rev-vdW-DF2 predicts that the band of the Si-H stretch of SiH bonded to three Si (one mode per cell) at the reacting site before the step N-H* + SiMe3(NMe2) → N-SiMe3* + HNMe2 on Si(100)-(2×1), with one NH2 and one H on each dimer, and every NH2 on the same side of the row (1.2 nm² cell) (remark: not checked against measurements) has an IR intensity per cell with the field normal to the surface of 21 km/mol.
r2SCAN+rVV10 predicts that the band of the Si-O stretch of OH bonded to Si (mixed with the motion of the slab's own bonds; one mode per cell) at the reacting site after the step O-H* + Hf(OMe)4 → O-Hf(OMe)3* + MeOH on OH-terminated α-cristobalite SiO2(101) with 4.9 single Si-OH groups per nm² (1.6 nm² cell) (remark: not checked against measurements; the product may have lower forms) has an IR intensity per cell with the field normal to the surface of 35 km/mol.